Computed values

At the DFT-r2SCAN level, Mn-doped Ge (Fd-3m, 6.8×10²⁰ cm⁻³, 1.56 at.% substitutional Mn) (neutral dopants in a periodic supercell, undoped r2SCAN lattice parameters, without SOC, CBM taken at L) (remark: not checked against measurements; its carriers are neither clearly free nor bound; the valence band edge is ill-defined) shows a second-lowest minority-spin Mn d conduction-band level, mean energy above the VBM of 2.55 eV, a lower edge of the second-lowest minority-spin Mn d band in the conduction band relative to the VBM of 2.42 eV, an E_max of the second-lowest minority-spin Mn d level in the CB, referenced to the valence band maximum of 2.70 eV, an occupied fraction of the second-lowest minority-spin Mn d-like level in the CB of 0.0 % and a fraction on Mn of the second-lowest minority-spin Mn d level in the conduction band of 35 %.